First-principles data

the gas-phase dissociation WF2(NH2)⁻ → WF(NH2)⁻ + F
functional: ωB97M-V//ωB97X-D3(BJ)
remark: not checked against measurements
reaction energy for dissociation at 0 K: 5.61 eV

anion dissociation (HfOBr2⁻ → HfBr2⁻ + O, gas phase)
functional: ωB97M-V//ωB97X-D3(BJ)
remark: not checked against measurements
reaction energy for dissociation at 0 K: 7.97 eV

gas-phase dissociation MgEtCl⁺ → MgEt + Cl⁺
functional: ωB97M-V//ωB97X-D3(BJ)
remark: not checked against measurements
reaction energy for dissociation at 0 K: 9.37 eV

the gas-phase dissociation Zn(iBu)⁺ → Zn⁺ + iBu
functional: ωB97M-V//ωB97X-D3(BJ)
remark: not checked against measurements
reaction energy for dissociation at 0 K: 3.20 eV

anion dissociation (CoF(NH2)⁻ → Co(NH2)⁻ + F, gas phase)
functional: ωB97M-V//ωB97X-D3(BJ)
remark: not checked against measurements
reaction energy for dissociation at 0 K: 5.94 eV

the gas-phase dissociation ZnCl(dmae)⁺ (rearranged) → ZnCl + dmae⁺ (rearranged), dmae: 2-dimethylaminoethoxo
functional: ωB97M-V//ωB97X-D3(BJ)
remark: not checked against measurements
reaction energy for dissociation at 0 K: 0.84 eV

F⁻ + Si(OH)2 dissociation channel of isolated SiF(OH)2⁻
functional: ωB97M-V//ωB97X-D3(BJ)
remark: not checked against measurements
reaction energy for dissociation at 0 K: 2.81 eV

the gas-phase dissociation BClI⁻ → BI⁻ + Cl
functional: ωB97M-V//ωB97X-D3(BJ)
remark: not checked against measurements
reaction energy for dissociation at 0 K: 4.89 eV

gas-phase dissociation AlMe⁺ → Al⁺ + CH3
functional: ωB97M-V//ωB97X-D3(BJ)
remark: not checked against measurements
reaction energy for dissociation at 0 K: 1.04 eV

PF3 neutral loss (RuH(PF3)⁻ → RuH⁻, gas phase)
functional: ωB97M-V//ωB97X-D3(BJ)
remark: not checked against measurements; spin-contaminated
reaction energy for dissociation at 0 K: 2.59 eV

reaction GaH2Cl⁺(g) → GaHCl(g) + H⁺(g)
functional: ωB97M-V//ωB97X-D3(BJ)
remark: not checked against measurements
reaction energy for dissociation at 0 K: 6.08 eV

gas-phase dissociation CoCp(CO)(PH3)⁺ → CoCp(PH3) + CO⁺
functional: ωB97M-V//ωB97X-D3(BJ)
remark: not checked against measurements; the double hybrid and the other functionals disagree
reaction energy for dissociation at 0 K: 9.12 eV

the gas-phase dissociation PtBr2(CO)⁺ → PtBr2⁺ + CO
functional: ωB97M-V//ωB97X-D3(BJ)
remark: not checked against measurements; a ground state's spin is unsure
reaction energy for dissociation at 0 K: 2.15 eV

anion dissociation (WOCl2⁻ → WCl2⁻ + O, gas phase)
functional: ωB97M-V//ωB97X-D3(BJ)
remark: not checked against measurements; a ground state's spin is unsure
reaction energy for dissociation at 0 K: 7.45 eV

the gas-phase dissociation AlMe(NHtBu)⁻ → AlMe + NHtBu⁻
functional: ωB97M-V//ωB97X-D3(BJ)
remark: not checked against measurements
reaction energy for dissociation at 0 K: 2.88 eV

gas-phase dissociation ZrCl2(OiPr)⁺ → ZrCl(OiPr)⁺ + Cl
functional: ωB97M-V//ωB97X-D3(BJ)
remark: not checked against measurements
reaction energy for dissociation at 0 K: 4.68 eV